Relaxed structures from a DFT study of Bi on As's site at the As core of the perfect 60° dislocation in GaAs (F-43m)

They can include metastable forms and reference structures, such as a clean host or a free molecule. Learned potentials proposed many of the starting structures, and made any amorphous part.

The defect in the dipole's cell (As287BiGa288, charge -2), relaxed in r2SCAN:
576
Lattice="18.9511 -19.7375 -0.8986 22.6495 19.7375 0.508 0 0 16.0337" pbc="T T T"
As 24.82 -0.429 -0.232
As 23.015 -3.705 0.004
Ga 18.336 -2.878 -0.005
Ga 25.323 -2.867 0.004
Ga 23.181 -6.166 0.136
As 16.1 -3.753 0.083
As 20.639 -16.859 0.206
Ga 23.016 -16.02 0.204
As 23.187 -13.556 0.232
As 25.606 -10.272 0.227
Ga 20.927 -9.45 0.218
As 20.874 -6.99 0.158
As 27.958 -6.918 0.202
Ga 16.267 -6.193 0.22
As 30.343 -3.434 0.177
Ga 16.119 -16.034 0.264
As 16.277 -13.579 0.324
Ga 25.55 -12.763 0.25
Ga 18.579 -12.739 0.262
As 18.623 -10.283 0.263
Ga 27.953 -9.434 0.271
Ga 30.301 -5.981 0.281
Ga 14.068 -9.482 0.383
As 14.011 -7.059 0.387
Ga 11.641 -3.012 0.416
As 11.122 -0.639 0.379
As 11.787 -10.296 0.511
Ga 32.876 -2.736 0.498
Ga 9.477 -6.377 0.622
As 7.162 -7.053 0.727
As 9.471 -3.997 0.747
As 40.429 -0.435 0.66
As 33.52 -0.317 0.722
Ga 35.921 0.441 0.676
As 36.464 2.866 0.834
Ga 5.144 -2.889 0.875
Ga 8.048 0.143 1.048
Ga 1.192 0.444 1.046
Ga 32.133 3.961 1.01
Ga 34.443 7.035 0.961
As 5.638 -0.48 1.067
Bi 8.896 2.717 1.127
As 32.13 6.353 1.065
As 29.896 3.113 1.167
Ga 29.815 10.277 1.168
Ga 11.571 3.518 1.298
As 11.355 6.042 1.259
Ga 13.678 6.959 1.338
Ga 27.562 7.079 1.254
As 13.672 9.468 1.282
As 27.522 9.498 1.267
Ga 25.323 13.58 1.345
Ga 25.453 3.742 1.413
As 18.413 6.153 1.415
As 25.315 6.188 1.358
Ga 20.716 6.982 1.41
As 20.671 9.443 1.382
Ga 16.014 10.286 1.355
Ga 22.973 10.279 1.357
As 23.022 12.734 1.384
As 16.07 12.768 1.358
Ga 18.427 13.563 1.401
As 25.484 16.028 1.422
As 16.273 2.838 1.475
As 23.217 2.861 1.508
Ga 18.57 3.687 1.5
As 18.625 16.024 1.459
Ga 20.993 16.867 1.469
As 14.451 -0.542 1.55
As 21.363 -0.438 1.748
Ga 16.681 0.39 1.671
Ga 23.619 0.42 1.731
As 28.273 -0.355 1.773
As 19.519 -3.715 2.02
Ga 21.796 -2.878 1.98
Ga 30.282 0.882 2.026
As 26.606 -3.653 2.051
Ga 14.933 -2.929 2.071
Ga 28.955 -2.761 2.117
Ga 19.529 -16.022 2.219
Ga 22.038 -12.732 2.24
As 22.092 -10.266 2.224
Ga 24.422 -9.446 2.221
As 17.42 -7.012 2.224
As 24.388 -6.972 2.156
Ga 19.698 -6.169 2.154
Ga 26.717 -6.13 2.181
As 17.196 -16.882 2.254
As 19.709 -13.563 2.259
Ga 15.178 -12.732 2.343
As 29.122 -10.312 2.295
Ga 17.482 -9.459 2.272
As 31.478 -6.881 2.315
As 15.199 -10.296 2.372
Ga 12.87 -6.266 2.409
As 12.75 -3.854 2.395
Ga 10.641 -9.529 2.539
Ga 33.856 -6.116 2.458
As 34.022 -3.637 2.507
As 10.617 -7.132 2.598
Ga 36.452 -2.862 2.571
As 36.982 -0.433 2.67
Ga 39.352 0.42 2.673
Ga 6.071 -6.217 2.758
Ga 8.458 -3.135 2.811
Ga 32.57 0.715 2.766
As 6.15 -3.789 2.857
Ga 35.457 3.779 2.859
As 35.539 6.204 2.942
As 2.26 -0.413 3.048
As 33.167 3.076 2.981
As 9.031 -0.776 3.11
Ga 4.634 0.437 3.088
As 5.165 2.869 3.123
Ga 30.994 7.112 3.093
As 30.966 9.514 3.149
Ga 28.766 3.907 3.185
As 7.749 6.148 3.184
As 28.715 6.317 3.242
Ga 10.146 6.897 3.245
Ga 7.58 3.671 3.254
Ga 12.491 10.331 3.267
Ga 26.393 10.305 3.287
As 26.422 12.739 3.333
Ga 13.158 0.233 3.439
As 12.737 2.713 3.36
As 26.601 2.914 3.421
As 14.894 6.129 3.367
As 21.887 6.159 3.419
Ga 17.217 6.972 3.407
Ga 24.165 7.006 3.367
As 17.187 9.448 3.368
As 24.113 9.455 3.353
Ga 19.513 10.267 3.387
As 19.573 12.731 3.402
Ga 21.899 13.567 3.4
Ga 24.425 16.891 3.445
As 19.776 2.859 3.529
Ga 15.036 3.644 3.457
Ga 22.049 3.703 3.499
As 22.094 16.024 3.464
As 17.901 -0.445 3.721
Ga 20.161 0.412 3.714
Ga 27.047 0.496 3.728
As 24.82 -0.429 3.776
As 23.015 -3.705 4.012
Ga 18.337 -2.878 4.003
Ga 25.322 -2.867 4.012
Ga 23.18 -6.166 4.144
As 16.1 -3.753 4.093
As 20.622 -16.858 4.223
Ga 22.991 -16.022 4.226
As 23.186 -13.555 4.245
As 25.601 -10.253 4.244
Ga 20.927 -9.449 4.227
As 20.873 -6.989 4.166
As 27.959 -6.916 4.211
Ga 16.267 -6.193 4.229
As 30.344 -3.433 4.186
Ga 16.118 -16.034 4.272
As 16.276 -13.58 4.332
Ga 18.578 -12.739 4.271
Ga 25.545 -12.735 4.274
As 18.623 -10.283 4.271
Ga 27.954 -9.431 4.281
Ga 30.301 -5.979 4.29
Ga 14.068 -9.482 4.392
As 14.012 -7.059 4.395
Ga 11.648 -3.025 4.423
As 11.136 -0.653 4.382
As 11.787 -10.296 4.52
Ga 32.877 -2.736 4.507
Ga 9.481 -6.391 4.636
As 7.163 -7.055 4.737
As 40.425 -0.435 4.67
As 33.52 -0.318 4.73
Ga 35.921 0.44 4.684
As 9.483 -4.013 4.765
As 36.464 2.865 4.841
Ga 5.165 -2.86 4.887
Ga 32.133 3.961 5.018
Ga 34.443 7.035 4.969
As 5.705 -0.445 5.082
Ga 8.129 0.33 5.076
Ga 1.187 0.442 5.059
As 32.13 6.353 5.073
As 8.813 2.744 5.183
As 29.896 3.114 5.174
Ga 29.815 10.275 5.177
Ga 11.362 3.462 5.294
As 11.321 6.008 5.268
Ga 13.66 6.929 5.346
Ga 27.563 7.079 5.263
As 13.661 9.448 5.29
As 27.522 9.497 5.275
Ga 25.454 3.741 5.421
As 18.414 6.154 5.425
As 25.316 6.188 5.367
Ga 20.718 6.984 5.419
As 20.673 9.445 5.391
Ga 16.004 10.275 5.364
Ga 22.976 10.283 5.365
As 23.027 12.739 5.393
As 16.065 12.761 5.367
Ga 18.422 13.559 5.41
Ga 25.329 13.59 5.354
As 25.499 16.041 5.432
As 16.28 2.837 5.496
As 23.217 2.861 5.518
Ga 18.575 3.689 5.515
As 18.622 16.021 5.468
Ga 20.991 16.866 5.479
As 14.449 -0.542 5.562
Ga 16.681 0.386 5.681
Ga 23.62 0.42 5.74
As 21.363 -0.438 5.757
As 28.273 -0.355 5.781
As 19.52 -3.714 6.029
Ga 21.796 -2.877 5.988
Ga 30.281 0.883 6.034
As 26.606 -3.652 6.059
Ga 14.934 -2.928 6.081
Ga 28.955 -2.761 6.125
Ga 19.518 -16.02 6.233
Ga 22.035 -12.73 6.247
As 22.09 -10.264 6.234
Ga 24.418 -9.438 6.236
As 17.42 -7.012 6.232
As 24.386 -6.966 6.167
Ga 19.698 -6.168 6.163
Ga 26.716 -6.129 6.19
As 17.189 -16.882 6.266
As 19.705 -13.562 6.269
As 29.119 -10.315 6.303
Ga 17.482 -9.458 6.28
As 31.477 -6.885 6.322
Ga 15.178 -12.732 6.351
As 15.198 -10.296 6.38
Ga 12.872 -6.268 6.419
As 12.753 -3.855 6.407
Ga 33.854 -6.118 6.467
As 34.02 -3.639 6.515
Ga 10.643 -9.533 6.55
As 10.62 -7.137 6.612
Ga 36.45 -2.864 6.58
As 36.979 -0.434 6.679
Ga 39.349 0.42 6.683
Ga 6.075 -6.209 6.765
Ga 8.463 -3.102 6.798
Ga 32.569 0.715 6.774
As 6.159 -3.778 6.864
Ga 35.456 3.778 6.866
As 35.539 6.202 6.95
As 33.166 3.076 6.989
As 9.046 -0.734 7.101
As 2.268 -0.414 7.053
Ga 4.643 0.438 7.083
As 5.194 2.865 7.114
Ga 30.995 7.111 7.102
Ga 7.645 3.618 7.167
Ga 28.768 3.907 7.193
As 7.756 6.113 7.171
As 30.967 9.513 7.158
As 12.677 2.706 7.332
As 28.716 6.316 7.251
Ga 10.137 6.895 7.25
Ga 12.489 10.326 7.274
Ga 26.395 10.309 7.295
As 26.425 12.744 7.341
Ga 13.149 0.238 7.447
As 26.603 2.914 7.43
Ga 14.995 3.638 7.448
As 14.883 6.123 7.375
As 21.888 6.16 7.428
Ga 17.211 6.967 7.415
Ga 24.166 7.008 7.375
As 17.183 9.443 7.376
As 24.115 9.458 7.362
Ga 19.51 10.265 7.395
As 19.572 12.729 7.41
Ga 21.899 13.566 7.407
As 19.779 2.859 7.54
Ga 22.051 3.704 7.509
As 22.096 16.024 7.472
Ga 24.428 16.892 7.452
As 17.901 -0.445 7.731
Ga 20.162 0.411 7.723
Ga 27.048 0.496 7.736
As 24.821 -0.429 7.784
As 23.014 -3.7 8.021
Ga 18.338 -2.878 8.013
Ga 25.323 -2.866 8.021
As 16.102 -3.753 8.102
As 20.635 -16.859 8.222
Ga 23.013 -16.025 8.22
As 23.186 -13.558 8.248
As 25.603 -10.27 8.243
Ga 20.924 -9.447 8.234
As 20.872 -6.987 8.175
As 27.957 -6.918 8.219
Ga 16.269 -6.193 8.238
Ga 23.178 -6.159 8.153
As 30.343 -3.435 8.193
Ga 16.111 -16.033 8.281
As 16.274 -13.578 8.341
Ga 25.551 -12.761 8.268
Ga 18.575 -12.736 8.279
As 18.621 -10.281 8.28
Ga 27.951 -9.434 8.288
Ga 30.3 -5.982 8.297
Ga 14.07 -9.483 8.401
As 14.014 -7.061 8.405
Ga 11.645 -3.02 8.431
As 11.136 -0.647 8.399
As 11.79 -10.301 8.528
Ga 32.875 -2.737 8.515
Ga 9.476 -6.375 8.637
As 7.163 -7.052 8.744
As 40.428 -0.435 8.676
As 33.517 -0.318 8.739
Ga 35.917 0.44 8.693
As 9.473 -3.993 8.761
Ga 5.168 -2.857 8.894
As 36.459 2.865 8.851
Ga 32.133 3.96 9.027
Ga 34.444 7.031 8.978
As 5.705 -0.442 9.086
Ga 8.131 0.326 9.084
Ga 1.192 0.443 9.062
As 32.131 6.352 9.082
As 8.822 2.737 9.152
As 29.896 3.113 9.183
Ga 29.816 10.278 9.184
Ga 11.36 3.452 9.299
As 11.317 6.002 9.273
Ga 27.564 7.08 9.271
As 13.659 9.446 9.298
As 27.523 9.499 9.283
Ga 25.457 3.742 9.429
As 18.411 6.152 9.432
As 25.317 6.189 9.374
Ga 13.653 6.926 9.355
Ga 20.716 6.983 9.427
As 20.672 9.444 9.399
Ga 16.003 10.273 9.372
Ga 22.975 10.283 9.373
As 23.028 12.739 9.401
As 16.064 12.759 9.375
Ga 18.422 13.558 9.418
Ga 25.33 13.591 9.362
As 25.501 16.042 9.439
As 16.261 2.835 9.491
As 23.222 2.861 9.524
Ga 18.562 3.687 9.517
As 18.623 16.021 9.476
Ga 20.992 16.866 9.486
As 14.447 -0.541 9.569
Ga 16.677 0.387 9.689
Ga 23.621 0.42 9.748
As 21.364 -0.438 9.766
As 28.273 -0.355 9.79
As 19.52 -3.715 10.038
Ga 21.796 -2.877 9.998
Ga 30.282 0.882 10.044
As 26.606 -3.652 10.067
Ga 14.934 -2.927 10.088
Ga 28.955 -2.762 10.133
Ga 19.52 -16.021 10.23
As 22.09 -10.264 10.239
Ga 24.418 -9.437 10.231
As 17.42 -7.012 10.242
As 24.386 -6.966 10.169
Ga 19.698 -6.168 10.172
Ga 26.716 -6.129 10.197
As 17.19 -16.882 10.269
As 19.705 -13.562 10.274
Ga 22.035 -12.73 10.251
As 29.119 -10.316 10.31
Ga 17.482 -9.458 10.29
As 31.477 -6.885 10.331
Ga 15.178 -12.731 10.361
As 15.199 -10.296 10.391
Ga 12.872 -6.266 10.426
As 12.752 -3.854 10.413
Ga 33.854 -6.118 10.474
As 34.021 -3.639 10.523
Ga 10.643 -9.533 10.553
As 10.62 -7.136 10.608
Ga 36.45 -2.864 10.587
As 36.979 -0.434 10.686
Ga 39.349 0.42 10.687
Ga 6.074 -6.21 10.773
Ga 8.459 -3.1 10.805
Ga 32.57 0.715 10.784
As 6.157 -3.779 10.872
Ga 35.456 3.778 10.878
As 33.166 3.076 10.999
As 35.539 6.203 10.961
As 9.039 -0.734 11.114
As 2.267 -0.414 11.059
Ga 4.642 0.438 11.086
As 5.193 2.864 11.117
Ga 7.645 3.616 11.13
Ga 30.995 7.111 11.11
Ga 28.767 3.907 11.202
As 7.756 6.113 11.175
As 30.967 9.513 11.165
As 12.677 2.705 11.339
As 28.716 6.316 11.259
Ga 10.136 6.894 11.254
Ga 12.489 10.326 11.282
Ga 26.395 10.309 11.303
As 26.425 12.744 11.349
As 26.602 2.914 11.439
As 14.884 6.122 11.382
As 21.888 6.16 11.434
Ga 17.211 6.967 11.423
Ga 24.166 7.008 11.383
As 17.183 9.443 11.384
As 24.115 9.457 11.369
Ga 19.51 10.265 11.403
As 19.572 12.729 11.418
Ga 21.899 13.566 11.415
Ga 13.148 0.235 11.456
As 19.781 2.858 11.539
Ga 14.995 3.638 11.453
Ga 22.052 3.703 11.512
As 22.096 16.024 11.479
Ga 24.429 16.891 11.458
As 17.901 -0.446 11.738
Ga 20.162 0.411 11.731
Ga 27.048 0.495 11.745
As 24.82 -0.429 11.793
As 23.015 -3.705 12.03
Ga 18.337 -2.879 12.021
Ga 25.323 -2.867 12.03
As 16.1 -3.753 12.11
As 20.623 -16.859 12.223
Ga 22.993 -16.023 12.215
As 25.6 -10.251 12.242
Ga 20.927 -9.449 12.243
As 20.873 -6.989 12.184
As 27.958 -6.916 12.227
Ga 16.267 -6.193 12.246
Ga 23.18 -6.166 12.162
As 30.343 -3.433 12.202
Ga 16.118 -16.034 12.29
As 16.276 -13.58 12.349
As 23.186 -13.555 12.252
Ga 18.578 -12.739 12.287
Ga 25.544 -12.732 12.258
As 18.623 -10.283 12.288
Ga 27.954 -9.431 12.294
Ga 30.301 -5.98 12.305
Ga 14.068 -9.481 12.41
As 14.012 -7.058 12.414
Ga 11.645 -3.021 12.438
As 11.132 -0.648 12.407
As 11.786 -10.295 12.537
Ga 32.877 -2.737 12.523
Ga 9.479 -6.391 12.638
As 40.425 -0.435 12.683
As 33.519 -0.318 12.748
Ga 35.921 0.44 12.701
As 7.162 -7.056 12.751
As 9.479 -4.013 12.751
Ga 5.166 -2.862 12.903
As 36.464 2.865 12.86
Ga 32.133 3.962 13.036
Ga 34.443 7.036 12.987
As 5.7 -0.446 13.09
Ga 8.118 0.33 13.095
Ga 1.186 0.442 13.066
As 8.812 2.742 13.119
As 32.13 6.354 13.09
As 29.896 3.114 13.193
Ga 29.814 10.275 13.192
Ga 11.364 3.46 13.306
As 11.322 6.007 13.278
Ga 27.563 7.078 13.279
As 13.661 9.448 13.306
As 27.522 9.497 13.291
Ga 25.454 3.741 13.438
As 18.414 6.153 13.439
As 25.316 6.188 13.383
Ga 13.66 6.929 13.365
Ga 20.718 6.984 13.434
As 20.673 9.445 13.406
Ga 16.005 10.275 13.38
Ga 22.976 10.283 13.381
As 23.027 12.739 13.409
As 16.065 12.761 13.383
Ga 18.423 13.559 13.425
Ga 25.329 13.59 13.37
As 25.499 16.041 13.447
As 16.284 2.836 13.485
As 23.217 2.861 13.533
Ga 18.578 3.688 13.518
As 18.622 16.021 13.483
Ga 20.991 16.866 13.493
As 14.448 -0.541 13.578
Ga 16.679 0.387 13.696
As 21.364 -0.439 13.774
As 28.273 -0.355 13.798
Ga 23.62 0.42 13.756
As 19.52 -3.715 14.046
Ga 21.796 -2.879 14.006
As 26.606 -3.653 14.076
Ga 14.931 -2.926 14.096
Ga 28.955 -2.761 14.142
Ga 30.282 0.883 14.053
Ga 19.529 -16.022 14.244
As 22.092 -10.266 14.249
Ga 24.422 -9.446 14.247
As 17.42 -7.013 14.25
As 24.388 -6.972 14.182
Ga 19.698 -6.169 14.18
Ga 26.716 -6.13 14.207
As 17.196 -16.882 14.28
As 19.709 -13.563 14.284
Ga 22.038 -12.732 14.259
As 29.122 -10.313 14.319
Ga 17.482 -9.459 14.298
As 31.478 -6.882 14.339
Ga 15.178 -12.732 14.368
As 15.199 -10.296 14.398
Ga 12.869 -6.263 14.435
As 12.748 -3.851 14.425
Ga 33.856 -6.116 14.482
As 34.021 -3.637 14.532
Ga 10.641 -9.527 14.565
As 10.615 -7.129 14.622
Ga 36.452 -2.863 14.596
As 36.982 -0.434 14.695
Ga 39.353 0.42 14.698
Ga 6.072 -6.214 14.78
Ga 8.471 -3.139 14.795
Ga 32.57 0.715 14.792
As 6.158 -3.786 14.878
Ga 35.457 3.779 14.885
As 33.167 3.076 15.007
Ga 7.576 3.678 15.034
As 35.539 6.204 14.968
As 9.047 -0.784 15.088
As 2.258 -0.413 15.065
Ga 4.63 0.435 15.083
As 5.166 2.868 15.11
Ga 30.994 7.112 15.119
Ga 28.766 3.908 15.211
As 7.747 6.152 15.16
As 30.966 9.514 15.174
As 12.74 2.714 15.324
As 28.715 6.317 15.268
Ga 10.146 6.897 15.258
Ga 12.492 10.331 15.29
Ga 26.393 10.306 15.311
As 26.601 2.914 15.447
Ga 15.038 3.643 15.445
As 14.894 6.129 15.39
As 21.887 6.16 15.443
Ga 17.217 6.972 15.43
Ga 24.165 7.007 15.391
As 17.187 9.448 15.392
As 24.114 9.456 15.378
Ga 19.513 10.267 15.411
As 19.573 12.731 15.426
As 26.423 12.74 15.357
Ga 21.899 13.567 15.423
Ga 13.151 0.235 15.467
Ga 22.049 3.703 15.523
As 22.093 16.024 15.487
Ga 24.425 16.89 15.465
As 19.776 2.859 15.551
As 17.901 -0.445 15.746
Ga 20.162 0.412 15.739
Ga 27.047 0.495 15.753
